Within DD-RSH-CAM, the point defect Ti_Lu (site 3 of 4) in Sr3Lu4O9 (R3) (1 in 8) (remark: doubtful) is found to have a computed widest gap in the density of states around EF of 4.370 eV.

Within HSE06, the point defect v_Se^× (site 6 of 7) in CdZn6Se7 (R3m) (42-atom cell) is found to have a computed widest gap in the density of states around EF of 2.040 eV and a computed HOMO-LUMO gap of 2.040 eV.